Computed values

| Compound | System | Theory | Remark | RA_doped − RA_clean [fΩ m²] | Specific resistance [fΩ m²] | Average probability of electron reflection [%] | Areal Landauer conductance [×10¹⁵ S/m²] |
|---|---|---|---|---|---|---|---|
| fcc Cu bicrystal with an asymmetric 52.2° Σ75 boundary (3 -4 0)∥(2 -11 10) and interstitial C at the boundary | number 50 of 70 candidate sites, most stable first, ranked by a machine-learned force field, solute areal density 1.04 nm⁻² | r2SCAN + Landauer transport | this method missed its lab check on pure metals' clean boundaries | 0.105 | 0.301 | 26.0 | 0.8640 |
| symmetric Σ5 [001] tilt grain boundary on the (310) plane of CsCl-type RuAl containing Mn in place of Ru | GB solute coverage = 3.55 atoms nm⁻² | r2SCAN + Landauer transport | this method missed its lab check on pure metals' clean boundaries; what a magnetic solute adds depends strongly on the functional; may not be converged | -0.060 | 2.33 | 75.3 | 0.3230 |